Within r²SCAN+rVV10, S_i× in ZrMoS4 [No. 164] (48-atom cell, from the pure elements) (remark: doubtful: the cells may differ in a second way, such as a distortion that only some of them made, so their differences needn't come from the stated change) is found to have a formation energy E_f of 1.60 eV.
Au_Mn in MnAl [No. 221] (1 in 16) was studied in DFT-PBEsol, where its substitution energy E_sub equals -0.05 eV.
Within DFT-PBEsol, Ni2AgAl3 [P3m1] is found to have an E_f of -0.20 eV per atom.
Zr_Ta in ScTaRuIr [No. 216] (1 in 8) was studied in DFT-HSE06, where its density of states within about 0.4 eV of the Fermi energy equals 0.626 states/eV per atom.
The (110) surface of Co2Cu5 [No. 139] (8.8 Å film) was studied in DFT-PBEsol, where its work function φ equals 4.72 eV.
Within DFT-r2SCAN, substitutional Na on the Co site in L12 Co3Ta (1 of 24 replaced) is found to have a degree of spin polarisation around EF of -64.50 %, a net spin magnetic moment per cell of 12.42 μB and a maximum site-projected spin moment of 1.012 μB.
The (110) surface of V2In [I4/mmm] (8.9 Å film) was studied in DFT-r2SCAN, where its average distance from each atom to its closest neighbor equals 2.487 Å, its geometric slab thickness excluding atomic radii equals 7.299 Å and its shortest nearest-neighbor distance equals 2.318 Å.
Within DFT-HSE06, the (100) surface of Ti4NbGa3 [I4/mcm] (10.1 Å film) is found to have a net magnetization of 0.52 μ_B/atom.
Al_Pd (site 2 of 2) in α-NbPd3 (1 in 27) was studied in DFT-PBEsol, where its substitution energy E_sub equals -0.19 eV.
Within DFT-HSE06, the (010) surface of Ag2In [No. 62] (4.2 Å film) (remark: doubtful) is found to have a density of states within about 0.2 eV of the Fermi energy of 0.244 states/eV per atom.
The (11-20) surface of Ti3CrN4 [No. 166] (7.4 Å film) was studied in DFT-HSE06 (remark: doubtful), where its work function φ equals 3.31 eV.
The (010) surface of HgZn2Te3 [Cc] (6.6 Å film) was studied in DFT-HSE06, where its calculated energy band gap equals 2.11 eV.
Within r²SCAN+SOC, a neutral Te vacancy (site 4 of 5) in Zn8SeTe7 [Cm] (32-atom cell) is found to have a calculated widest gap in the density of states around EF of 1.235 eV and a calculated gap between the highest occupied and lowest unoccupied levels of 1.235 eV.
A substitutional vanadium impurity at the Zn site in Hg2Zn2SeTe3 [No. 115] (1 in 8) was studied in DFT-HSE06 (remark: doubtful: it includes the strain energy of another functional's geometry), where its substitution energy E_sub equals -0.23 eV.
Within DFT-r2SCAN, V_Cd× (site 2 of 6) in ordered Cd0.75Zn0.25S [No. 6] (32-atom cell) is found to have a mean radial displacement of the defect's first coordination shell (positive outward) of -0.058 Å and a displacement d_max of the most displaced host atom of 0.113 Å.
The (100) surface of Mn5ZnGa2 [No. 139] (7.5 Å film) was studied in DFT-PBEsol (remark: doubtful), where its average distance from each atom to its closest neighbor equals 2.462 Å, its geometric slab thickness excluding atomic radii equals 6.020 Å and its shortest nearest-neighbor distance equals 2.255 Å.
Ru_Ti (site 1 of 2) in hexagonal BaTiO3 (1 in 6) was studied in DFT-HSE06 (remark: doubtful: the run may have ended in a false, metastable or unconverged electronic or spin state), where its calculated widest gap in the density of states around EF equals 1.294 eV and its calculated gap between the highest occupied and lowest unoccupied levels equals 0.000 eV. Experimentally, undoped BaTiO3 (perovskite, P4mm) has a band gap of 3.3 eV (approximate).
Within DFT-HSE06, SmNi2Ge2 [No. 139] is found to have a calculated energy band gap of 0.00 eV.
Within DFT-HSE06, CoSi [R-3m] is found to have a density of states within about 0.4 eV of the Fermi energy of 0.101 states/eV per atom, a degree of spin polarisation around EF of 45.76 % and a maximum site-projected spin moment of 1.030 μB.
Within DFT-PBEsol, the (100) surface of Cd3Hg2S4Se [No. 119] (4.2 Å film) is found to have an E_surf of 0.28 J/m².
Te_Br in CuH6N2Br [No. 15] (25% Te) was studied in rVV10, where its net spin magnetic moment per cell equals 1 μB and its maximum site-projected spin moment equals 0.242 μB.
Within DFT-HSE06, the (11-20) surface of Ti2AgCu3 [No. 156] (6.7 Å film) is found to have a density of states within about 0.2 eV of the Fermi energy of 0.481 states/eV per atom.
Within DFT-PBEsol, Y2ScIrGa3Sn2 [No. 38] is found to have a mean atomic volume of 20.5 Å^3/atom.
Within DFT-PBEsol, CaPtAs [No. 187] (remark: doubtful) is found to have a density of states within about 0.4 eV of the Fermi energy of 0.445 states/eV per atom.
A 2D slab of Zr4TaS10 [No. 12] (2 layers) was studied in HSE06+D3(BJ), where its calculated energy band gap equals 0.00 eV.
Within DFT (LDA), the (11-20) surface of Be2Zn3Se5 [No. 160] (7.7 Å film) is found to have an ionisation energy of 6.03 eV.
Within MACE-MPA-0 (machine-learned potential), Sn_Nb× (14-fold site) in Nb4Sn3 [No. 139] (35-atom cell, Nb-rich) is found to have a formation energy E_f of 1.92 eV.
Within N12, a neutral S vacancy in Hg2SiS4 [I-4] (35-atom cell, from the pure elements) (remark: doubtful: it includes the strain energy of another functional's geometry) is found to have a formation energy E_f of 1.53 eV.
Within OFR2, the (110) surface of MgZnSe2 [I-42d] (4.1 Å film) is found to have a calculated direct gap Eg,dir of 2.963 eV.
N_As (next to 2 B) in In2GaBAs4 [No. 25] (1 in 16) was studied in MACE-MPA-0 (machine-learned potential), where its substitution energy E_sub equals 0.19 eV.
Within DFT-HSE06, Au substituting for Hg (site 2 of 2) in SnHg3Se4 [I-42m] (1 in 12) is found to have a substitution energy E_sub of 0.66 eV.
Within MGGAC, Na incorporated on the Sc sublattice (site 1 of 2) in O6 Sc1 Y3 [R-3] (sublattice concentration 1/4) is found to have a net spin magnetic moment per cell of 2 μB and a maximum site-projected spin moment of 0.177 μB.